DFT results

Task: estimate the r2SCAN result for SrB2TeO6 in R-3, no. 148.
Answer: CBM effective mass 0.98 mₑ

Q: What does r²SCAN+rVV10 give for C2H3N5O2 in P21/c, no. 14?
A: The CBM effective mass is 8.70 mₑ.

Task: estimate the r²SCAN+rVV10 result for C5H10ClN3 in P21/c.
Answer: CBM effective mass 2.90 mₑ

Task: estimate the r²SCAN+rVV10 result for TlBaPb2Cl8 in Pmmm, no. 47.
Answer: CBM effective mass 5.30 mₑ

Task: estimate the r2SCAN result for K3Ca2HgF9 in P-3m1, no. 164.
Answer: CBM effective mass 1.00 mₑ

Q: What does r2SCAN give for MgBe2S3 in Cc?
A: The CBM effective mass is 0.41 mₑ.

Task: estimate the r²SCAN+rVV10 result for Fr2Rb2OAt2 in I4/mmm, no. 139.
Answer: CBM effective mass 0.28 mₑ

Task: estimate the r²SCAN+rVV10 result for LiTlS in P4/nmm, no. 129.
Answer: CBM effective mass 0.28 mₑ